Q: What does r2SCAN give for CoBeSi (No. 62)?
A: The E<sub>f</sub> is -0.12 eV/atom.

Q: What does r2SCAN give for Co<sub>4</sub>N (No. 164)?
A: The E<sub>f</sub> is 0.21 eV/atom.

Task: estimate the PBE result for Ti<sub>7</sub>O<sub>12</sub> (No. 174).
Answer: E<sub>f</sub> -2.80 eV/atom

Task: estimate the r²SCAN+U result for NiF<sub>3</sub> (No. 2).
Answer: E<sub>f</sub> -1.84 eV/atom

Measurements on NaIO4 (I41/a) find a formation enthalpy of -429.3 kJ/mol (298.15 K).
Task: estimate the PBE result for NaIO4 (P3121).
Answer: E<sub>f</sub> -0.58 eV/atom

Task: estimate the r2SCAN result for Cs<sub>2</sub>KLaF<sub>6</sub> (No. 225).
Answer: E<sub>f</sub> -3.52 eV/atom

Q: What does r2SCAN give for Ca<sub>2</sub>BeAs<sub>2</sub> (No. 64)?
A: The E<sub>f</sub> is -0.97 eV/atom.

Q: What does r2SCAN give for TaReIr (P63/mmc)?
A: The E<sub>f</sub> is -0.27 eV/atom.

Task: estimate the HSE06 result for CsRbLu<sub>2</sub>O<sub>4</sub> (No. 62).
Answer: E<sub>f</sub> -2.70 eV/atom

Task: estimate the r2SCAN result for BiTiOsO<sub>6</sub> (No. 149).
Answer: E<sub>f</sub> -1.91 eV/atom

Task: estimate the r²SCAN+U result for Tl<sub>2</sub>MoBr<sub>6</sub> (No. 12).
Answer: E<sub>f</sub> -0.84 eV/atom

Task: estimate the r²SCAN+U result for NiSc2TiO6 (R3).
Answer: E<sub>f</sub> -3.19 eV/atom

Q: What does r2SCAN give for NiPdGe (No. 189)?
A: The E<sub>f</sub> is -0.40 eV/atom.

Task: estimate the r2SCAN result for Sm<sub>7</sub>Ag<sub>33</sub>In<sub>8</sub> (No. 160).
Answer: E<sub>f</sub> -0.21 eV/atom

Q: What does HSE06 give for TlF<sub>2</sub> (No. 123)?
A: The E<sub>f</sub> is -1.81 eV/atom.

Task: estimate the PBE result for Ta<sub>2</sub>B (No. 140).
Answer: E<sub>f</sub> -0.54 eV/atom

Q: What does r2SCAN give for Ba<sub>2</sub>FeRuO<sub>6</sub> (No. 160)?
A: The E<sub>f</sub> is -2.17 eV/atom.

Q: What does r²SCAN+D4 give for AsCl<sub>9</sub> (No. 15)?
A: The E<sub>f</sub> is -0.41 eV/atom.

Q: What does HSEsol give for CuHS (No. 19)?
A: The E<sub>f</sub> is -0.29 eV/atom.

Q: What does r2SCAN give for PrFe<sub>2</sub>Si<sub>2</sub> (No. 139)?
A: The E<sub>f</sub> is -0.50 eV/atom.

Q: What does r2SCAN give for Sr2Mn2NiAs2O2 (I4/mmm)?
A: The E<sub>f</sub> is -1.46 eV/atom.

Task: estimate the HSE06 result for Ca<sub>2</sub>BN<sub>2</sub>Cl (No. 166).
Answer: E<sub>f</sub> -1.59 eV/atom

Q: What does r2SCAN give for GdPtBe (No. 62)?
A: The E<sub>f</sub> is -0.83 eV/atom.

Task: estimate the r²SCAN+U result for LiAlV<sub>4</sub>O<sub>6</sub> (No. 10).
Answer: E<sub>f</sub> -2.37 eV/atom

Q: What does PBE0 give for CaBeH<sub>4</sub> (No. 63)?
A: The E<sub>f</sub> is -0.42 eV/atom.

Q: What does PBE give for Co<sub>2</sub>B (No. 140)?
A: The E<sub>f</sub> is -0.24 eV/atom.

Q: What does r2SCAN give for NaRaSF (P4/nmm)?
A: The E<sub>f</sub> is -2.57 eV/atom.

Q: What does PBE give for Sr<sub>2</sub>TeO<sub>5</sub> (No. 12)?
A: The E<sub>f</sub> is -2.07 eV/atom.

Task: estimate the r2SCAN result for CsAu (Pnma).
Answer: E<sub>f</sub> -0.37 eV/atom

Q: What does r²SCAN+U give for SrSmFeO<sub>4</sub> (No. 107)?
A: The E<sub>f</sub> is -2.89 eV/atom.

Task: estimate the PBEsol result for LaRu3Si2 (P6/mmm).
Answer: E<sub>f</sub> -0.64 eV/atom

Q: What does r²SCAN+rVV10 give for Li2BeGeO4 (C2221)?
A: The E<sub>f</sub> is -2.39 eV/atom.